Calculated properties

[r2SCAN meta-GGA] BaSr6Ca3 (#2): magnetic moment = 0.04 μB/atom
[r2SCAN meta-GGA] CuMgPdF6 (#102): magnetic moment = 0.00 μB/atom
[r2SCAN meta-GGA] Ti4Fe3Ir (#123): magnetic moment = 0.12 μB/atom
[r2SCAN meta-GGA] ScTi2In (#40): magnetic moment = 0.95 μB/atom